Calculated properties

With HSE12s, we obtain for SrTaPt (space group P4/nmm) a lowest zone-center optical phonon frequency (negative if imaginary) of 78.32 cm⁻¹.
With GGA-PBEsol, we obtain for SrPt5 (space group P6/mmm) a lowest zone-center optical phonon frequency (negative if imaginary) of 63.22 cm⁻¹, a basal-plane resistivity due to electron-phonon scattering at 300 K of 18.70 uOhm cm, a c-axis electron-phonon resistivity at 300 K of 12.62 uOhm cm, an electron-phonon coupling parameter of 0.298 and an electronic mean free path ℓ at 300 K of 8.412 nm.
With GGA-PBEsol, we obtain for HfAuCu$_4$ (space group F-43m) (+1% biaxial strain in the (001) plane) a lowest zone-center optical phonon frequency (negative if imaginary) of 97.47 cm⁻¹.
With PET-OMat-S (machine-learned potential), we obtain for Y4N2S2Se (space group C2/m) a lowest zone-center optical phonon frequency (negative if imaginary) of 95.21 cm⁻¹.